First-principles data

clean (100) surface of TiN, MoO2Br2 adsorbed on a full inhibitor layer of bis(dimethylamino)dimethylsilane (bound by SiMe2(NMe2)2 → SiC4H12N* + C2H6N*; 1.1 per nm²), simulation cell cross-section 1.78 nm² | r2SCAN+rVV10 | shortest distance from the molecule's Mo to the surface's N: 2.19 Å | shortest distance from the molecule's O to the surface's Ti: 1.87 Å | height of the precursor Mo atom above the topmost heavy atom of the undisturbed layer: -0.9 Å | net charge of the adsorbed molecule by Bader charge analysis: -1.57 e